Simulation summary

Crystal; Symmetry; Case; Theory; Remark; Result
ZnInGeAs3; Cm; -; r²SCAN; -; heat of formation -0.26 eV atom⁻¹
NaIn5Te8; P-42m; -; r2SCAN+rVV10; -; heat of formation -0.49 eV atom⁻¹
GdK₃I₆; P2₁/c, no. 14; -; r2SCAN+rVV10; the magnetic order is undecided; "max. atomic moment 7.00 μB; net magnetization 0.19 T; magnetic energy difference ΔE = E_other − E_FM (lowest-energy other order) 0.0 meV per magnetic atom"
A15 Ta₃Sb (211); -; slab: large; RPBE; -; RPBE ΔE_ads(*H) -0.77 eV